Calculated properties

Within r2SCAN+rVV10, a shorted metal-ferroelectric-metal structure of Pca2_1 Hf0.5Zr0.5O2(001) with Mo(110) as top and bottom electrodes (8 cation planes thick, ordered alloy, bcc Mo strained to fit the film, abrupt single-domain model, polarization counted from cubic fluorite, with 1/2 O removed and 1/2 F added for each outermost cation at its top interface, polarized away from the top interface) (remark: not checked against measurements) is found to have a polarization along the film normal for the mid-film structure at zero electric field, with respect to cubic fluorite of 54.3 μC/cm2, a D-field in the middle of the film of 54.0 μC/cm2, an out-of-plane strain at the film center relative to bulk with the same in-plane lattice parameters of -0.1 % and an average out-of-plane polar displacement of cations relative to anions in the bulk of 0.29 Å.

tetragonal (P4mm) BaTiO3(001) sandwiched between RuO2-terminated SrRuO3(001) electrodes under short-circuit conditions (17 cation planes thick, ending in BaO, cubic perovskite SrRuO3 strained to fit the film, abrupt single-domain model, with La in place of all the outermost cations at its top interface, polarized away from the top interface, reached by spontaneous reversal from the opposite polarity) was studied in r2SCAN+rVV10 (remark: not checked against measurements; a band edge is near the Fermi level in r2SCAN+rVV10, so carriers may spill into the film), where its zero-field out-of-plane polarisation of the structure at the centre of the film equals 31.9 μC/cm2.